DFT results

Q: What does r2SCAN+rVV10 give for an α-In2Se3-type monolayer of AlGaSeTe2 (Te-Al-Se-Ga-Te from the bottom) (the polar form is the one with its fourfold metal below, lowest form kept from a search in a 1×1 cell, on the polar form's lattice, space group P3m1) (remark: not checked against measurements; the polar form is unstable; only roughly relaxed, and may have returned to the polar or another known form)?
A: The size of the electrostatic potential jump across it is 1.45 V and the out-of-plane distance Δz between the two surface atomic planes is 6.47 Å.